α-cristobalite SiO2(101) surface with 4.9 single silanol groups per nm², Cl atom (in Cl3H2Hf2O3; bonded to Hf; accepting an H bond from O; one of 3 alike) of the adsorbed product of the step Hf-O-H* + HfCl4 → Hf-O-HfCl3* + HCl (earlier: HfCl4 binds at O-H and loses Cl as HCl, then H2O replaces the grafted group's Cl with OH, releasing HCl (three times)), θ = 0.61 nm⁻²; PBEsol ΔSCF on r2SCAN+rVV10 geometries (remark: not checked against measurements; the product may have lower forms); core-level Cl 2p3/2 binding-energy shift (relative to Cl bonded to Hf in gaseous HfCl4): -1.43 eV